Computed values

Q: What does HSE06+BSE give for C2H6Zn (space group P21/c) (at 2 GPa)?
A: The ground-state direct-exciton binding energy is 0.978 eV, the optical gap (lowest bright exciton) is 4.692 eV and the 589 nm refractive index with excitonic contributions included is 1.942.

Task: estimate the r2SCAN+rVV10 result for HfNbSe2Te2 (space group P3m1).
Answer: E_f -0.96 eV atom⁻¹

Q: What does DFT (PBEsol) give for Pu2Co (space group P-62m) (+3.6% biaxial strain in the (0001) plane)?
A: The N(E) within ~0.2 eV of E_F is 3.620 states/eV per atom, the spin polarization around the Fermi energy is 71.24 %, the largest local spin magnetic moment μ_spin is 4.823 Bohr magnetons, the energy relative to the unstrained structure is 5.182 meV atom⁻¹ and the mean in-plane stress σ_∥ (positive = tensile) is 0.730 GPa.

Task: estimate the TM result for V2MoCrN4 (space group P-6m2) (on the lattice of Ta2MoCrN4).
Answer: N(E) within ~0.2 eV of E_F 0.570 states/eV per atom